Calculated properties

[DFT (r2SCAN)] rhombohedral Cd₃K₂Tl [#166]: solar absorption efficiency of a flat surface = 24 %, plasmonic FOM (−Re ε/Im ε) at 800 nm = 1.83, optical reflectance for 800 nm light = 81 %, visible light transmission (VLT) at 10 nm film thickness = 42 %, absolute reflectance anisotropy between polarizations at 800 nm = 16 points, Ep,mid/Ep,max of the three principal plasma energies = 0.73
[DFT (r2SCAN)] Pd4ZnAl3 [Im-3m]: solar absorption efficiency of a flat surface = 23 %, plasmonic FOM (−Re ε/Im ε) at 633 nm = 4.02, optical reflectance for 633 nm light = 86 %, visible light transmission (VLT) at 10 nm film thickness = 68 %
[DFT (r2SCAN)] orthorhombic Lu₇Pd₂Te₂ [#44]: solar absorption efficiency of a flat surface = 50 %, plasmonic FOM (−Re ε/Im ε) at 633 nm = 0.08, optical reflectance for 633 nm light = 50 %, visible light transmission (VLT) at 10 nm film thickness = 38 %, absolute reflectance anisotropy between polarizations at 633 nm = 13 points, mean interband contribution to Im ε between 800 and 2500 nm = 26.9
[DFT (r2SCAN)] cubic CRh₃Th [#221]: solar absorption efficiency of a flat surface = 54 %, plasmonic FOM (−Re ε/Im ε) at 633 nm = 0.00, optical reflectance for 633 nm light = 41 %, visible light transmission (VLT) at 10 nm film thickness = 26 %
[r2SCAN+rVV10] tetragonal SbSiZr [#129]: solar absorption efficiency of a flat surface = 50 %, plasmonic FOM (−Re ε/Im ε) at 633 nm = 0.00, optical reflectance for 633 nm light = 44 %
[DFT (r2SCAN)] monoclinic Sb₅Te₄ [#12]: solar absorption efficiency of a flat surface = 38 %, plasmonic FOM (−Re ε/Im ε) at 633 nm = 0.00, optical reflectance for 633 nm light = 60 %, visible light transmission (VLT) at 10 nm film thickness = 12 %, absolute reflectance anisotropy between polarizations at 633 nm = 18 points, Ep,mid/Ep,max of the three principal plasma energies = 0.34
[DFT (r2SCAN)] MgPtGe [F-43m]: solar absorption efficiency of a flat surface = 25 %, plasmonic FOM (−Re ε/Im ε) at 633 nm = 2.56, optical reflectance for 633 nm light = 83 %, visible light transmission (VLT) at 10 nm film thickness = 58 %, absolute reflectance anisotropy between polarizations at 633 nm = 0 points, Ep,mid/Ep,max of the three principal plasma energies = 1
[DFT (r2SCAN)] ZrNi2Si2 [I4/mmm]: solar absorption efficiency of a flat surface = 46 %, plasmonic FOM (−Re ε/Im ε) at 633 nm = 0.00, optical reflectance for 633 nm light = 45 %, absolute reflectance anisotropy between polarizations at 633 nm = 5 points, Ep,mid/Ep,max of the three principal plasma energies = 0.72
[DFT (r2SCAN)] cubic GaLiPd [#216]: solar absorption efficiency of a flat surface = 23 %, plasmonic FOM (−Re ε/Im ε) at 633 nm = 1.40, optical reflectance for 633 nm light = 77 %, visible light transmission (VLT) at 10 nm film thickness = 37 %, absolute reflectance anisotropy between polarizations at 633 nm = 0 points, Ep,mid/Ep,max of the three principal plasma energies = 1
[DFT (r2SCAN)] cuprostibite (dicopper antimonide): solar absorption efficiency of a flat surface = 37 %, plasmonic FOM (−Re ε/Im ε) at 555 nm = 0.00, optical reflectance for 555 nm light = 52 %, visible light transmission (VLT) at 10 nm film thickness = 23 %, absolute reflectance anisotropy between polarizations at 555 nm = 2 points, Ep,mid/Ep,max of the three principal plasma energies = 1
[DFT (r2SCAN)] Heusler GaLiPd₂: solar absorption efficiency of a flat surface = 29 %, plasmonic FOM (−Re ε/Im ε) at 633 nm = 0.93, optical reflectance for 633 nm light = 66 %, visible light transmission (VLT) at 10 nm film thickness = 42 %, absolute reflectance anisotropy between polarizations at 633 nm = 0 points, Ep,mid/Ep,max of the three principal plasma energies = 1
[DFT (r2SCAN)] AlB2-type CaGa₂ [#191]: solar absorption efficiency of a flat surface = 50 %, plasmonic FOM (−Re ε/Im ε) at 555 nm = 0.44, optical reflectance for 555 nm light = 55 %, visible light transmission (VLT) at 10 nm film thickness = 29 %, absolute reflectance anisotropy between polarizations at 555 nm = 25 points, Ep,mid/Ep,max of the three principal plasma energies = 1